First-principles data

crystal  symmetry  case  functional  remark  result  measured
clean Ru(0001)  -  reaction HfCp(NMe2)3 → C11H22HfN3* + H* (by C-H scission; HfCp(NMe2)3 = (cyclopentadienyl)tris(dimethylamido)hafnium) at a full inhibitor layer of hexafluoroacetylacetone (enol) (bound by Hhfac → C5HO2F6* + ½ H2; 2.5 per nm²), 1.57 nm² cell, gas at 10 Pa  transition-state theory on r2SCAN+rVV10  not checked against measurements; a product has no bond to the surface, and might desorb; an unconfirmed saddle; assumes that the H is carried off; the inhibitors move aside, over an unknown barrier; with estimated vibrations  common logarithm of the net per-site reaction rate in s⁻¹ at 150 °C, competition from other reactions ignored -3.6; common logarithm of the net per-site reaction rate in s⁻¹ at 250 °C, competition from other reactions ignored -4.2; common logarithm of the net per-site reaction rate in s⁻¹ at 350 °C, competition from other reactions ignored -4.7  -
the gas-phase dissociative ionization e⁻ + WOCl3 → WCl3 + O⁺ + 2 e⁻  -  -  ωB97M-V//ωB97X-D3(BJ)  not checked against measurements  thermochemical reaction threshold ΔE(0 K) 20.65 eV  -
3C-SiC  F-43m  Fe on Si's site, charge -1, 5 unpaired electrons, no free-carrier scattering, 1e20 defects/cm³  HSE06 (partly with r2SCAN force constants) + T-matrix and Boltzmann transport  the same calculation in r2SCAN missed its lab check on dopants that give free carriers; the defect's scattering is probably a little low; leaves out scattering by the defect's spin or reorientation  mean defect-induced phonon scattering rate at 2 THz 0.16 ns⁻¹; mean defect-induced phonon scattering rate at 3 THz 1.0 ns⁻¹; mean defect-induced phonon scattering rate at 4 THz 5.5 ns⁻¹; mean defect-induced phonon scattering rate at 6 THz 200 ns⁻¹; mean defect-induced phonon scattering rate at 8 THz 110 ns⁻¹; mean defect-induced phonon scattering rate at 12 THz 72 ns⁻¹  -
amorphous InGaZnO4 with a low mass density of 5.24 g cm⁻³  -  O atom (neighbours Ga at 1.78 Å (which has 4 O), Ga at 1.89 Å (4 O), Zn at 1.93 Å (4 O); 3.51 Å from the defect) at an O vacancy holding one H (charge -1; as H on metal; the missing O was bonded to 2 In and 1 Zn; nearest metals In at 1.6 Å, In at 1.8 Å, Zn at 2.2 Å, Zn at 2.6 Å and In at 3.4 Å)  r2SCAN ΔSCF  not checked against measurements; a learned potential made the glass; metals trap two of the electrons, and in HSE06 such forms are almost never as stable as charge +1; without the cell's charged background, about 0.2 eV higher per unit of positive charge  O 1s BE shift vs. mean O BE of the defect-free film -0.08 eV  -
HfZrO4  Pc  Cu on Hf's site, polar orthorhombic phase, Hf and Zr in alternate (001) planes, charge -1, spin 1, about C1 symmetry, nucleus: O with 1 Cu at 1.93 Å and 2 Zr at 2.04 to 2.16 Å, 1.93 Å from the atom with the most spin  r2SCAN on HSE06 geometries  -  oxygen-17 quadrupole coupling constant (QCC) -5.92 MHz; N↑ − N↓ in the atom's Voronoi cell 0.246 electrons  -
hydroxylated α-cristobalite SiO2(101) (4.9 OH/nm², single silanols)  -  etch step (*O)3SiBr + H2O(g) → (*O)2SiBr(OH) + *OH (H2O breaking the Si-O back bond), 1.63 nm² cell  r2SCAN+rVV10  this method missed its lab check on barriers; a lower path may exist  E(TS) − E(adsorbed reactants) 1.86 eV; saddle-point energy relative to the separated-reactant asymptote 1.21 eV; backward activation energy Ea,b 0.28 eV  -
pristine (100) surface of TiN  -  reaction HfCl4 → HfCl3* + Cl* at a full inhibitor layer of butanal (bound by butanal → C4H7O* + ½ H2; 5.6 per nm²), less one molecule per cell,, 1.78 nm² cell, gas at 10 Pa  transition-state theory on rev-vdW-DF2//r2SCAN+rVV10  not checked against measurements; from a constrained structure, not a true saddle; other bonds change too; the product can fall back, so it assumes a further step that takes 1 s; with estimated vibrations  common logarithm of the net per-site reaction rate in s⁻¹ at 150 °C, competition from other reactions ignored 0.2; common logarithm of the net per-site reaction rate in s⁻¹ at 250 °C, competition from other reactions ignored -0.7; common logarithm of the net per-site reaction rate in s⁻¹ at 350 °C, competition from other reactions ignored -2.6  -
CoSi  No. 198  (210) slab, outer planes as cut: CoSi/CoSi/CoSi/Si at depths of 0.0/1.4/1.6/1.7 Å  optB88-vdW//rev-vdW-DF2  not checked against measurements  workfunction 4.6 eV  CoSi (P213): work function 4.87 eV (polycrystal)
gas-phase dissociative ionization e⁻ + HNMe2 → CH2NHMe⁺ + H + 2 e⁻  -  parent molecule: dimethylamine  PBE0-D3(BJ)//ωB97X-D3(BJ)  -  thermochemical reaction threshold ΔE(0 K) 9.66 eV  -
adsorbed SiH3SiH2 on Si-terminated tetragonal MoSi2(112)  -  -  rev-vdW-DF2  this method missed its lab check  E_f (vs. SiH4(g), H2(g)) -0.91 eV  -
BiReO4  No. 63  r2SCAN structure, axes a < c < b  LAK  -  ballistic conductance per unit area across the (111) plane 0.438 ×10¹⁵ S/m²  -
amorphous InGaZnO_x (In/Ga/Zn molar ratio 5/1/3)  -  O atom (bonded to 1 Ga and 2 Zn; 2.59 Å from the defect) at interstitial H (charge -1; as H on metal; nearest metals Zn at 1.7 Å, In at 1.8 Å, Zn at 2.6 Å, Zn at 3.1 Å and Ga at 3.2 Å)  HSE06 on r2SCAN geometries  such values missed their lab check; a learned potential made the glass; usually not the lowest form at this charge  ¹⁷O quadrupolar coupling constant C_Q 3.81 MHz  -
free-standing ZrO2 slab (parent phase: monoclinic P21/c, orientation: (111), cation layers: 5)  -  with 1 HCl taken up on each face per 49 Å² cell  PBEsol on r2SCAN+rVV10 geometries  not checked against measurements; sensitive to the arrangement of H  magnitude of the vacuum-level offset between the two faces 0.00 eV  -
Al(N(CH3)2)2(CH3) adsorbed on Al-terminated γ-TiAl(110)  -  -  optB88-vdW//rev-vdW-DF2  the same calculation in rev-vdW-DF2 missed its lab check on binding energies  harmonic Gibbs free energy of adsorption at 10 Pa and 200 °C -1.03 eV; harmonic Gibbs free energy of adsorption at 10 Pa and 300 °C -0.70 eV; harmonic Gibbs free energy of adsorption at 10 Pa and 400 °C -0.36 eV  -
near-interface Si dangling bond with three O back-bonds at SiO2/Si(001)  -  3.1 Å into the amorphous SiO2 from interface 1, Fermi level at the VBM of Si, against H2 molecules  hybrid DFT (HSE06)  one site in one model; not checked against measurements  formation energy of the charge state +1 defect from the hydrogen-passivated site 1.76 eV; formation energy of the charge state 0 defect from the hydrogen-passivated site 2.02 eV; formation energy of the charge state -1 defect from the hydrogen-passivated site 3.54 eV  -
magnesium–tellurium neutral-atom pair in isolation  -  lowest electronic state found, classical scattering by the repulsive part of the potential, by centre-of-mass energy  scalar-relativistic r2SCAN  not checked against measurements; the basis may hold a barely bound electron too tightly  cross section for momentum transfer at an energy of 3000 eV 0.544 Å²  -